First-principles data

At the PBEsol level, Al substituting for Ge (site 2 of 2) in SnGe2N4 (P21/m) (1 in 8) shows a calculated max. energy gap near E$_F$ of 1.174 eV and a calculated energy of the lowest unoccupied state relative to the highest occupied state of 0.000 eV.

According to PBE, WRbN$_2$F (P4/mmm) has a density of states N(E) averaged over approximately E$_F$ ± 0.4 eV of 0.346 states/eV per atom.

According to PBE, CSi$_3$ (P3m1) has a density of states N(E) averaged over approximately E$_F$ ± 0.4 eV of 0.191 states/eV per atom.

According to MS2, Pt$_4$CoRu$_2$Ge$_2$Si$_2$ (P3m1) (remark: doubtful: it includes the strain energy of another functional's geometry) has an enthalpy of mixing ΔH$_{mix}$ from the P3m1 end members Ru$_2$Co$_5$Ge$_2$Si$_2$ and Ru$_2$Pt$_5$Ge$_2$Si$_2$ of 29.72 meV per atom.